- KLi2Sb in Pmmn: TASK orientationally averaged effective hole mass (harmonic average) 0.490 m₀
- AlBAs₂(11-20) surface in R3m, 3.7 Å film: r²SCAN+D3(BJ) γ_surf 0.65 J/m2
- Hf₃Nb₃B₄ in Amm2: SCAN electronic density of states near the Fermi level (within about 0.4 eV) 0.581 states/eV per atom
- Sb₂GeO₅ in Cmc2₁: DFT-r2SCAN crystal density 5.802 g cm⁻³, mean nearest-neighbour (NN) spacing 1.872 Å, lattice constant a 16.41 Å, b-axis length 5.132 Å, c 5.385 Å, average distance from Sb to its 6 nearest neighbors 2.358 Å
- SrCaMg₂Zn₂Ge₄ in C222: DFT-r2SCAN (remark: doubtful: it includes the strain energy of another functional's geometry) E_f -0.45 eV atom⁻¹
- Ta₃Ni₄(100) surface in I4/mmm, 6.3 Å film: DFT-PBEsol work function 4.24 eV
- Zr₅TaGe₄ in P4/m, silicon at the germanium position (SiGe), 1 in 12: optB88-vdW (remark: doubtful: it includes the strain energy of another functional's geometry) ΔE_sub -0.25 eV
- MgRuGa, (100) thin film, about 10 Å thick (on the ordered crystal's own axes): HISS electronic density of states near the Fermi level (within about 0.2 eV) 0.301 states/eV per atom
- CoTeMoO₆ in P2₁2₁2: r²SCAN-L (remark: not the ground state) theoretical electronic band gap 1.36 eV
- Sc₄ZrNi₅(101) surface in P4/mmm, 6.1 Å film: DFT-PBEsol γ_surf 1.95 J/m2
- WPd₄(001) surface in I4/m, 3.8 Å film: HISS+SOC work function 4.88 eV
- Cs₂ThH₂S₄ in P-1: MACE-MPA-0 (machine-learned potential) modulus of rigidity (Hill average) 8.46 GPa, aggregate Young's modulus Y (VRH) 21.75 GPa, ν_VRH 0.286, longitudinal wave velocity of the polycrystalline aggregate 2.688 km/s, aggregate shear-wave velocity VS 1.472 km/s, ΘD (elastic) 157.8 K
- HfNb₂N(101) surface in P4/nmm, 9.3 Å film: DFT-PBEsol work function 3.95 eV
- Ta₂Ru(101) surface in P4/mmm, 12.1 Å film: HISS+SOC theoretical electronic band gap 0.00 eV
- In2GaSb3 in C2/m, (001) surface, 16.8 Å film: PET-OMAD-S (machine-learned potential) γ_surf 0.25 J/m2
- RuIrCuAl in P4mm, palladium at the copper position (PdCu), 1 in 8: DFT-PBEsol electronic density of states near the Fermi level (within about 0.4 eV) 0.697 states/eV per atom